{"formula": "2L SnS2 (parallel, AbC AbC)", "case": "sites labeled bottom to top, uppercase for anions and lowercase for cations", "xc": "rev-vdW-DF2", "remark": "not checked against measurements", "calculated energy gap [eV]": 1.4}
{"formula": "amorphous indium-gallium oxide (1:5 In:Ga)", "case": "In atom (bonded to 5 O; 3.35 Å from the defect) at an O vacancy holding one H (charge -1; as H on metal; the missing O was bonded to 1 In and 3 Ga; nearest metals Ga at 1.5 Å, Ga at 2.1 Å, Ga at 2.1 Å, In at 2.3 Å and In at 3.5 Å)", "xc": "LAK on r2SCAN geometries", "remark": "such values missed their lab check, which had only other elements; a learned potential made the glass; metals trap two of the electrons, and in HSE06 such forms are almost never as stable as charge +1", "QCC C_Q for In-115 [MHz]": 263}
{"formula": "clean Si(001)-(2×1) surface with Ge as the topmost atomic layer", "case": "reaction P (second layer) + Ge (top layer) → P (top layer) + Ge (second layer) (direct exchange between the top two layers; the two bonded atoms swap places directly, with no adatom or vacancy to help), 2.36 nm² supercell", "xc": "transition-state theory on rev-vdW-DF2//r2SCAN+rVV10", "remark": "not checked against measurements", "log₁₀ of the first-order rate constant for barrier crossing at 400 °C, in s⁻¹": 0.9, "log₁₀ of the first-order rate constant for barrier crossing at 600 °C, in s⁻¹": 3.7, "log₁₀ of the first-order rate constant for barrier crossing at 800 °C, in s⁻¹": 5.5, "log₁₀ of the first-order rate constant for barrier crossing at 1000 °C, in s⁻¹": 6.7}
{"formula": "gas-phase fragmentation of GeS2⁺ to S⁺ and neutral GeS", "xc": "ωB97M-V//ωB97X-D3(BJ)", "remark": "not checked against measurements", "E_diss at 0 K [eV]": 3.00}
{"formula": "substrate-free Hf0.5Zr0.5O2 film 6 cation layers thick, cut parallel to the (101) plane of the tetragonal P42/nmc crystal", "case": "indexed on a 3.6 × 3.6 × 5.2 Å cell, Hf and Zr in alternate planes, bare, doped with 1 Sr for Hf and 1 O vacancy per 45 Å² cell, dopants in the middle layers", "xc": "r2SCAN+rVV10", "remark": "not checked against measurements; the doped film is only metastable; the k-mesh can miss a band edge", "ionization energy of the surface with the higher vacuum level [eV]": 7.15, "ionisation energy on the lower-vacuum-level side [eV]": 6.99, "χ (face with higher E_vac) [eV]": 3.07, "E_EA on the low-vacuum-level side of the slab [eV]": 2.91, "calculated energy gap (counting any surface states) [eV]": 4.1}
{"formula": "amorphous oxide with a metal composition of In:Ga:Zn = 1:3:2", "case": "O atom (bonded to 2 In and 1 Ga; 3.69 Å from the defect) at an O vacancy (charge 0; the missing O was bonded to 2 Ga and 1 Zn; nearest metals Ga at 1.6 Å, Ga at 1.7 Å, Zn at 1.8 Å, Ga at 3.7 Å and Zn at 3.9 Å)", "xc": "LAK on r2SCAN geometries", "remark": "such values missed their lab check; a learned potential made the glass", "C_Q (e²qQ/h) of ¹⁷O [MHz]": -3.85}
{"formula": "Ru(0001), with a quarter layer of O in hcp hollows (2×2)", "case": "C atom (in C2H6Al; bonded to 3 H and Al, and to Ru of the surface) of reacted AlMe3 (split into C2H6Al (on O and Ru) and CH3 (on Ru)), coverage 0.99 per nm²", "xc": "r2SCAN on r2SCAN+rVV10 geometries", "remark": "other products may be lower", "ground-state partial charge on C from Bader analysis [e]": -0.74, "net Bader charge of the core-ionized carbon atom, core-hole charge included [e]": -1.39, "increase in the adsorbate's Bader electron population with the core hole (an overestimate of the charge transfer)": 0.46}
{"formula": "amorphous oxide with a metal composition of In:Ga:Zn = 1:1:4", "case": "Zn atom (neighbours O at 1.98, 1.98 and 1.99 Å; nearest metal Ga at 2.90 Å; 1.92 Å from the defect) at an O vacancy holding one H (charge 0; as H on metal; the missing O was bonded to 1 Ga and 2 Zn; nearest metals Ga at 1.8 Å, Zn at 1.9 Å, Zn at 2.1 Å, Zn at 3.2 Å and Zn at 3.2 Å)", "xc": "HSE06 on r2SCAN geometries", "remark": "not checked against measurements; a learned potential made the glass; the isotropic part lacks core polarization; this form is never the stable one in HSE06", "isotropic HFCC of ⁶⁷Zn [MHz]": 113, "⁶⁷Zn hyperfine tensor eigenvalue closest to zero [MHz]": 105, "principal ⁶⁷Zn HFCC (middle in magnitude) [MHz]": 107, "largest-magnitude principal value of the ⁶⁷Zn hyperfine tensor [MHz]": 126}
{"formula": "amorphous indium-zinc oxide (1:5 In:Zn)", "case": "O atom (bonded to 1 In and 3 Zn; 2.57 Å from the defect) at an O vacancy holding one H (charge +1; as H on metal; the missing O was bonded to 1 In and 3 Zn; nearest metals Zn at 1.9 Å, Zn at 2.0 Å, In at 2.4 Å, Zn at 2.8 Å and Zn at 3.1 Å)", "xc": "LAK on r2SCAN geometries", "remark": "such values missed their lab check; a learned potential made the glass; the sign means little, as η is near 1", "C_Q (e²qQ/h) of ¹⁷O [MHz]": 2.42}
{"formula": "amorphous SiO2 on rutile SnO2(101)", "case": "mean line of the regular O atoms inside the amorphous SiO2 in a stack", "xc": "r2SCAN ΔSCF on HSE06 geometries", "remark": "one small model of the interface; includes this model's interface dipole", "core-level O 1s binding energy (from the valence band maximum of rutile SnO2, calibrated to one measured line) [eV]": 529.69}
{"formula": "electron-impact ion-pair formation from gas-phase Ru(O)H2 giving rearranged RuH2⁺ and O⁻", "xc": "ωB97M-V//ωB97X-D3(BJ)", "remark": "not checked against measurements; unsure, as CCSD(T) disagrees", "reaction threshold energy from thermochemistry at 0 K [eV]": 10.68}
{"formula": "gas-phase reaction HfCp2Cl2 + Si(OH)3(Si(OH)3) → Hf(Si(OH)3)Cp2Cl + SiCl(OH)3", "case": "second reactant: a molecular model of an oxygen vacancy, which is an Si-Si bond; surface modeled: silica", "xc": "transition-state theory with Eckart tunneling on ωB97M-V//ωB97X-D3(BJ)", "remark": "not checked against measurements; another of the model's groups binds in the highest saddle, which may lie too low", "log10 of the reaction efficiency k/k_coll at 100 °C in the high-pressure limit": -22.0, "log10 of the reaction efficiency k/k_coll at 200 °C in the high-pressure limit": -19.2, "log10 of the reaction efficiency k/k_coll at 300 °C in the high-pressure limit": -17.3, "log10 of the reaction efficiency k/k_coll at 400 °C in the high-pressure limit": -16.0}
{"formula": "gaseous Sn(dmamp)2⁺", "case": "doublet, cation of: bis(1-dimethylamino-2-methyl-2-propoxo)tin", "xc": "ωB97X-D3(BJ)", "Hirshfeld charge on Sn [e]": 0.56, "Hirshfeld charge on each 1-dimethylamino-2-methyl-2-propoxo ligand [e]": 0.22, "Hirshfeld spin population on the Sn atom": 0.55, "Hirshfeld spin population on each 1-dimethylamino-2-methyl-2-propoxo ligand": 0.22}
{"formula": "gas-phase reaction PbBr → Pb + Br", "xc": "a collision-limit estimate on PBE0-D3(BJ)", "remark": "not checked against measurements; spin-orbit coupling is treated only roughly", "upper-bound log10 k(p→∞) at 200 °C, with k in s⁻¹": -15.6, "upper-bound log10 k(p→∞) at 300 °C, with k in s⁻¹": -10.5, "upper-bound log10 k(p→∞) at 400 °C, with k in s⁻¹": -6.9}
{"formula": "amorphous oxide with a metal composition of In:Ga:Zn = 1:1:2", "case": "O atom (bonded to 2 In and 2 Zn at 1.95 to 2.13 Å), sample 1, generated by quenching, no defect introduced", "xc": "r2SCAN meta-GGA", "remark": "such values missed their lab check; a learned potential made the glass", "C_Q (e²qQ/h) of ¹⁷O [MHz]": 2.06, "quadrupolar asymmetry parameter η_Q": 0.73}
{"formula": "amorphous oxide with a metal composition of In:Ga:Zn = 5:1:3", "case": "Zn atom (bonded to 5 O; 3.55 Å from the defect) at an O vacancy holding one H (charge -1; as H on metal; the missing O was bonded to 3 In and 1 Zn; nearest metals In at 1.9 Å, Zn at 2.3 Å, In at 2.3 Å, In at 2.5 Å and In at 3.7 Å)", "xc": "r2SCAN meta-GGA", "remark": "not checked against measurements; a learned potential made the glass; it may ionize in a larger cell; metals trap two of the electrons, and in HSE06 such forms are almost never as stable as charge +1; without the cell's charged background, about 0.2 eV higher per unit of positive charge; with the core hole its sign may differ", "Zn 1s BE shift (initial state only) vs. mean Zn BE of the defect-free film [eV]": -0.64, "initial-state Zn 1s core-level binding energy shift relative to the same atom in the defect-free structure [eV]": -0.08}
{"formula": "the aqueous cleavage of the Zn-O bond of Zn(OH)(H2O)2-OIn(OH)2(H2O) (a cluster model of an oxide of In, Ga, Zn or Sn, such as IGZO or ITO) by HF", "case": "3 further explicit waters, etchant at 1 mol/L, a path on which the metal first binds the new group", "xc": "LC-ωPBE-D3(BJ)/SMD//B3LYP-D4", "remark": "this method missed its lab check; the change with temperature is unreliable; the metal has fewer neighbors than in many solids, so may react far more easily than its film; the metal may hold too few waters; ωB97M-V's barriers on metals are below measured ones; forms with a further bridge, which can be much lower, were left out", "per-bond log10 TST rate (rate in s⁻¹) for 1 M etchant at T = 80 °C": 7.8}
{"formula": "elementary step c-(CH(O)CHCHCHCHCH)* → C6H6* + O* over Rh(111)", "xc": "r2SCAN+rVV10//rev-vdW-DF2", "remark": "not checked against measurements; the slab's lower magnetic state isn't used", "reaction energy E_rxn, non-interacting separate adsorbates [eV]": -1.07}
{"formula": "first intermediate (INT1) of the SiH3-GeH3 + HF2⁻ reaction in water (Si–Ge bond cleavage, cluster model of SiGe)", "case": "3 further explicit waters, etchant at 1 mol/L, associative path; at this point: adduct", "xc": "B3LYP-D4/C-PCM", "silicon–germanium separation along the bond to the leaving group [Å]": 2.498, "new Si–F bond length [Å]": 1.937, "angle between the newly formed bond and the leaving-group bond [degrees]": 180}
{"formula": "gas-phase reaction [AlH2(OH)]2 → 2 AlH2(OH)", "xc": "a collision-limit estimate on r2SCAN-D4//PBE0-D3(BJ)", "remark": "not checked against measurements", "upper-bound log10 k(p→∞) at 200 °C, with k in s⁻¹": -7.0, "upper-bound log10 k(p→∞) at 300 °C, with k in s⁻¹": -2.5, "upper-bound log10 k(p→∞) at 400 °C, with k in s⁻¹": 0.6}
{"formula": "a-HfO2 slab with 6.7 surface OH per nm²", "case": "reaction [C4H10O3P]H* + Hf(NMe2)4 → [C4H10O3P]Hf(NMe2)3* + HNMe2 (Hf(NMe2)4 = tetrakis(dimethylamido)hafnium) at a full inhibitor layer of butylphosphonic acid (bound by BuPO3H2 + OH* → PC4H10O3* + H2O; 3.3 per nm²), in-plane cell area 1.19 nm², pressure of the gas 10 Pa", "xc": "transition-state theory on r2SCAN+rVV10", "remark": "not checked against measurements; from a constrained structure, not a true saddle; one patch of a glass that a learned potential made; the separated products may be too high; the top may be a constrained point on the way into the layer; with estimated vibrations", "log₁₀ of the net reaction rate per surface site (s⁻¹) at 150 °C, side reactions ignored": -3.6, "log₁₀ of the net reaction rate per surface site (s⁻¹) at 250 °C, side reactions ignored": -4.4, "log₁₀ of the net reaction rate per surface site (s⁻¹) at 350 °C, side reactions ignored": -4.9}
{"formula": "alpha-quartz silicon dioxide", "case": "arsenic substitutional on silicon adjacent to a phosphorus substitutional on silicon, charge -1, spin 1/2, about C1 symmetry, nucleus: O with 1 P at 1.45 Å, 2.76 Å from the atom with the most spin", "xc": "r2SCAN on HSE06 geometries", "remark": "this charge is never the stable one", "oxygen-17 quadrupole coupling constant (QCC) [MHz]": -4.10, "Voronoi spin population of the atom [electrons]": 0.046}
{"formula": "an isolated pair of neutral Cd and Te atoms", "case": "lowest electronic state found, classical scattering by the repulsive part of the potential, by centre-of-mass energy", "xc": "scalar-relativistic Hartree-Fock", "remark": "not checked against measurements", "MTCS at 100 eV [Å²]": 5.50, "MTCS at 300 eV [Å²]": 3.62, "MTCS at 1000 eV [Å²]": 2.06, "MTCS at 3000 eV [Å²]": 1.11}
{"formula": "silicon", "case": "substitutional carbon dopant adjacent to a substitutional platinum dopant, charge -1, spin 1/2, about Cs symmetry, nucleus: Si with 3 Si at 2.37 Å and 1 Pt at 2.40 Å, 2.4 Å from the atom with the most spin", "xc": "HSE06 hybrid DFT", "remark": "rough, as it's sensitive to the k-mesh; the isotropic part lacks core polarization", "smallest-magnitude principal value of the ²⁹Si hyperfine tensor [MHz]": -182, "intermediate-magnitude principal value of the ²⁹Si hyperfine tensor [MHz]": -183, "silicon-29 hyperfine interaction along the principal axis of strongest coupling [MHz]": -240}
{"formula": "threefold-coordinated Si with two C and one N neighbours and an unpaired dangling bond, near the nitrided SiO2/4H-SiC(11-20) interface", "case": "0.6 Å into the 4H-SiC from interface 1, total charge 0, reaction: Si-H → H in one of that atom's back bonds", "xc": "r2SCAN + harmonic transition-state theory", "remark": "one path at one site in one model; the bonds that change differ from those named; only H's modes are counted; no tunnelling; the same calculation in HSE06 missed its lab check", "ratio of forward rate constants for H and D, k_f(H)/k_f(D), at 125 °C": 1.8, "ratio of forward rate constants for H and D, k_f(H)/k_f(D), at 400 °C": 1.6, "kinetic isotope effect on the reverse rate constant, k_H/k_D, at 125 °C": 2.4, "kinetic isotope effect on the reverse rate constant, k_H/k_D, at 400 °C": 1.9}
{"formula": "hawleyite (cadmium sulphide)", "case": "gallium substitutional on cadmium", "xc": "r2SCAN with HSE06 band edges", "remark": "a further charge may be stable; this method missed its lab check", "most positive stable charge state [e]": 1, "lowest thermodynamically stable charge state [e]": 0.00}
{"formula": "gas-phase dissociation dmamp → (CH3)2NCH2C(O)CH3 + CH3", "case": "parent molecule: 1-dimethylamino-2-methyl-2-propoxyl radical", "xc": "r2SCAN-D4//ωB97X-D3(BJ)", "remark": "not checked against measurements", "0 K bond dissociation energy [eV]": 0.33}
{"formula": "the gas-phase dissociation VOBr⁻ → VO + Br⁻", "xc": "ωB97M-V//ωB97X-D3(BJ)", "remark": "not checked against measurements", "E_diss at 0 K [eV]": 2.35}
{"formula": "second intermediate in the aqueous cleavage of the Si-N bond of Si(NHSiH3)2(OH)-NHSiH3 (a cluster model of silicon nitride) by HF with H3O⁺", "case": "3 further explicit waters, etchant at 1 mol/L, its parts already together, associative path; at this point: adduct", "xc": "ωB97M-V/SMD//B3LYP-D4", "Wiberg bond index of the Si–N bond to the leaving group": 0.47, "IAO net charge q(Si) of the central atom [e]": 1.81, "IAO atomic charge on the departing N atom [e]": -0.95, "Wiberg bond order of the new Si–F bond": 0.48}
{"formula": "surface reaction Ni(CH3C(O)CHC(CH2)O)(acac)(ads) → Ni(acac)(ads) + CH3C(O)CHC(CH2)O(ads) on the Ni/Si termination of NiSi(111)", "case": "acac: acetylacetonate", "xc": "harmonic transition-state theory on RPBE//rev-vdW-DF2", "remark": "close to its periodic image, so may depend on the cell's size; the surface itself rearranges; the barrier may be too low, as DFT didn't follow the whole path", "log10(k_f/s⁻¹) at 200 °C": 8.0, "log10(k_f/s⁻¹) at 300 °C": 8.8, "log10(k_f/s⁻¹) at 400 °C": 9.4}
{"formula": "gaseous Re(OH)⁺", "case": "sextet, cation of: hydroxorhenium", "xc": "ωB97X-D3(BJ)", "Re–O separation [Å]": 1.835}
{"formula": "an extra Pb atom in amorphous Al2O3", "case": "charge +4, Fermi level at mid-gap, mean over cells' lowest sites", "xc": "DD-PBE0 on r2SCAN geometries", "remark": "not checked against measurements; a learned potential made the glass", "solution energy relative to a free lead atom [eV]": 2.85}